HSE06+D3 predicts that AsSI (space group P21/m) has a crystallographic density Dx of 4.335 g/cc, an average distance from each atom to its closest neighbor of 2.487 Å, an a of 6.786 Å, a b of 3.840 Å, a unit-cell parameter c of 6.888 Å and an angle between the a and c axes of the conventional cell of 93.55 deg.
HSE06 hybrid DFT predicts that AlY2LuO6 (space group P3m1) has a crystallographic density Dx of 6.458 g/cc, an average distance from each atom to its closest neighbor of 2.118 Å, an a of 3.507 Å, a unit-cell parameter c of 11.48 Å and an average distance from the Al site to its 7 nearest neighbors of 2.216 Å.
r2SCAN meta-GGA predicts that the Ir-Pd-Mg compound IrPdMg2 (space group Fm-3m) has a crystallographic density Dx of 9.561 g/cc, an average distance from each atom to its closest neighbor of 2.696 Å, an a of 6.225 Å and an average distance from the Mg site to its 8 nearest neighbors of 2.696 Å.
HSE06 hybrid DFT predicts that Cd4SbAsCl2 (space group I-4) has a crystallographic density Dx of 4.691 g/cc, an average distance from each atom to its closest neighbor of 2.661 Å, an a of 6.179 Å, a unit-cell parameter c of 13.30 Å and an average distance from the Cl site to its 4 nearest neighbors of 2.854 Å.